Crystal; Symmetry; Case; Method; Remark; Surface formation energy [J m⁻²]
Mo4InGeC2; P-6m2; (11-20) surface, 6.2 Å film; HSE06; doubtful: it includes the strain energy of another functional's geometry; 2.23
LiGdO2; Pnma; (001) surface, d_slab = 7.9 Å; r2SCAN; doubtful: it includes the strain energy of another functional's geometry; 1.93
CaMg5Cu2; Immm; (010) surface, d_slab = 4.1 Å; PBEsol; -; 0.83
LaAgCuGe2; I-4m2; (100) surface, d_slab = 6.4 Å; r²SCAN+D3(BJ)-ATM+SOC; doubtful: it includes the strain energy of another functional's geometry; 1.48
PdNiSn2; P-3m1; (10-10) surface, d_slab = 13.9 Å; vdW-DF3-opt1; doubtful: it includes the strain energy of another functional's geometry; 1.21
Y3AsS2; P-3m1; (11-20) surface, d_slab = 9.8 Å; LDA; doubtful: it includes the strain energy of another functional's geometry; 1.37
lithium scandium tetrafluoride (LiScF4); I41/a; (001) surface, d_slab = 10.0 Å; LDA; doubtful: it includes the strain energy of another functional's geometry; 0.80
NaCdPS4; I-4; (100) surface, d_slab = 9.6 Å; PBEsol; -; 0.21
Fe2CoPtB2; Fmm2; (110) surface, 3.7 Å film; HISS; doubtful: it includes the strain energy of another functional's geometry; 1.66
ScAg4; I4/m; (110) surface, 13.8 Å film; HSE06; doubtful: it includes the strain energy of another functional's geometry; 1.23
MgAg2Cu; I4/mmm; (100) surface, d_slab = 6.0 Å; r2SCAN; -; 1.11
Ru5Ni; R32; (10-10) surface, d_slab = 4.0 Å; r2SCAN; -; 3.16
Ca5ZnPb3; P63/mcm; (11-20) surface, d_slab = 9.4 Å; HSE06; doubtful: it includes the strain energy of another functional's geometry; 0.78
TiRu3P2; Pmc21; (010) surface, d_slab = 20.4 Å; r²SCAN+D3(BJ); doubtful: it includes the strain energy of another functional's geometry; 2.82
Mg3Ir2Ag; P4/mmm; (110) surface, 11.2 Å film; r2SCAN; -; 1.59
Ga3B2NP4; R3m; (11-20) surface, d_slab = 3.4 Å; r²SCAN+SOC; doubtful: it includes the strain energy of another functional's geometry; 0.56
In2AlP3; Cmc21; (110) surface, 4.0 Å film; PBEsol; -; 0.60
YCu4Al2; I4/mmm; (101) surface, d_slab = 11.9 Å; PBEsol; -; 1.63
ordered Cd0.2Zn0.8S; Imm2; (010) surface, d_slab = 9.6 Å; HISS; doubtful: it includes the strain energy of another functional's geometry; 0.50
TiNb3Ga2; Cmmm; (010) surface, d_slab = 13.0 Å; HSE06; doubtful: it includes the strain energy of another functional's geometry; 1.78
Sr2O5I; C2; (001) surface, d_slab = 5.6 Å; MACE-MPA-0 (machine-learned potential); -; 0.54
TaMn; Pm-3m; (110) surface, d_slab = 10.7 Å; optB88-vdW; doubtful: it includes the strain energy of another functional's geometry; 3.19
Nb6Mo5Rh; Immm; (001) surface, d_slab = 6.8 Å; HSE06; doubtful: it includes the strain energy of another functional's geometry; 3.25
UAu2Al2; Cmme; (110) surface, d_slab = 4.3 Å; HSE03; "not the ground state; doubtful: it includes the strain energy of another functional's geometry"; 1.26